First-principles data

r2SCAN molecular dynamics gives one impact of a neutral 8 eV He atom on bare (100) face of W (incident along the normal, on a line that passes 0.53 Å from W at the top and 1.73 Å from W 1.5 Å below the top, slab at 0 K, depths below the host's highest atom, negative above it) (remark: one trajectory, not a mean) a depth of the projectile (at 20.3 fs) of -1.62 Å, a depth of the projectile (at 23.9 fs) of -2.06 Å, a depth of the projectile (at 27.4 fs) of -2.51 Å, a depth of the projectile (at 30.8 fs) of -2.97 Å and a depth of the projectile (at 34.2 fs) of -3.43 Å.